Simulation summary

Calculations on diamond (Fd-3m) with Sb_C defects at a concentration of 5.5×10²¹ cm⁻³ (site fraction 3.12%) (neutral dopants in a periodic supercell, undoped r2SCAN lattice parameters, without SOC) with LAK on r2SCAN geometries (remark: not checked against measurements; the Fermi level is uncertain) yield a Fermi level position above the CBM of 0.535 eV.
With LAK on r2SCAN geometries, we obtain for Sb-doped MgZnO$_{2}$ (Pmc2₁), 6.25% Sb_Zn, 1.3×10²¹ cm⁻³ (ordered alloy, charge-neutral dopants repeated periodically, cell at the pristine-host r2SCAN lattice, dopant site symmetry m (Cs), spin-orbit omitted) (remark: not checked against measurements; another form is close in energy, and other methods may prefer it; the Fermi level is uncertain) a Fermi level position above the CBM of 0.678 eV.
Calculations on cubic SrTiO3 (Pm-3m) with Ta on 6.25% of the Ti sites (1.0×10²¹ cm⁻³) (periodic array of neutral dopants, at the undoped r2SCAN lattice, no spin-orbit coupling) with HSE06 on r2SCAN geometries (remark: not checked against measurements; forms that distort the whole host were lower) yield a Fermi level position above the CBM of 0.182 eV.
With LAK on r2SCAN geometries, we obtain for wurtzite CdSe (P63mc) with Ga on 2.78% of the Cd sites (4.9×10²⁰ cm⁻³) (periodic array of neutral dopants, at the undoped r2SCAN+rVV10 lattice, no spin-orbit coupling) (remark: not checked against measurements) a Fermi level position above the CBM of 0.972 eV.
With HSE06 on r2SCAN geometries, we obtain for wurtzite CdSe, space group P6₃mc (No. 186), doped with Al at 2.78% of the Cd sites (4.9×10^20 cm^-3) (neutral dopants in a periodic supercell, lattice constants fixed at the undoped r2SCAN+rVV10 values, without SOC) (remark: not checked against measurements) a Fermi level position above the CBM of 1.111 eV.
Calculations on Zn$_{2}$SnO$_{4}$ (P$_{4122}$) with 3.12% of the O sites occupied by F (1.5×10²¹ cm⁻³) (neutral dopants in a periodic supercell, site with 3 Zn and 1 Sn neighbours, lattice fixed at the undoped host's r2SCAN values, site symmetry 1, without spin-orbit coupling) with HSE06 on r2SCAN geometries (remark: not checked against measurements; another form is close in energy, and other methods may prefer it) yield a Fermi level position above the CBM (pristine host, same electron density, compensating jellium) of 1.439 eV.
Calculations on AlP (space group F-43m) doped with S to 1.5×10²¹ cm⁻³ (6.25% substitution of P) (neutral dopants in a periodic supercell, undoped r2SCAN lattice parameters, without SOC) with r2SCAN (remark: not checked against measurements) yield a Fermi level position above the conduction band edge of the undoped host in the rigid-band approximation (RBA) at the same electron count of 0.517 eV and a N(E$_{F}$) of the undoped host with rigid bands filled to the same electron concentration of 5.4e+21 per eV per cm³.
Calculations on Zn2SnO4 (P4122) with In on 6.25% of the Zn sites (1.5×10²¹ cm⁻³) (periodic array of neutral dopants, site beside 6 O, at the undoped r2SCAN lattice, site symmetry 2, no spin-orbit coupling) with TASK on r2SCAN geometries (remark: not checked against measurements; another form is close in energy, and other methods may prefer it) yield a Fermi level position above the conduction band edge of the undoped host in the rigid-band approximation (RBA) at the same electron count of 1.286 eV and a N(E$_{F}$) of the undoped host with rigid bands filled to the same electron concentration of 2.3e+21 per eV per cm³.
Calculations on In$_{2}$O$_{3}$ (Ia-3) at a substitutional Se doping level of 1.9×10²¹/cm³ (6.25% of In positions) (neutral dopant in a periodic supercell, site coordinated by 6 O, undoped r2SCAN lattice parameters, site symmetry 1, without SOC) with TASK on r2SCAN geometries (remark: not checked against measurements; another form is close in energy, and other methods may prefer it) yield a Fermi level position above the CBM (pristine host, same electron density, compensating jellium) of 1.611 eV.
With HSE06 on r2SCAN geometries, we obtain for MgZnO2 (Pmc21) with In on 12.5% of the Zn sites (2.6×10²¹ cm⁻³) (ordered alloy, periodic array of neutral dopants, at the undoped r2SCAN lattice, no spin-orbit coupling) (remark: not checked against measurements) a Fermi level position above the conduction band edge of the undoped host in the rigid-band approximation (RBA) at the same electron count of 1.589 eV and a N(E$_{F}$) of the undoped host with rigid bands filled to the same electron concentration of 3.3e+21 per eV per cm³.
With HSE06 on r2SCAN geometries, we obtain for F-43m BAs containing 5.7×10²⁰ cm⁻³ of C_B defects (1.56% of B sites) (neutral dopants in a periodic supercell, undoped r2SCAN lattice parameters, without SOC) (remark: not checked against measurements) a Fermi level position above the CBM (pristine host, same electron density, compensating jellium) of 0.206 eV.
With r2SCAN, we obtain for InAlP2 (P-4m2) with Se on 3.12% of the P sites (6.8×10²⁰ cm⁻³) (ordered alloy, periodic array of neutral dopants, at the undoped r2SCAN lattice, no spin-orbit coupling) (remark: not checked against measurements; the sampled k-points may miss some valleys) a Fermi level position above the CBM of 0.256 eV.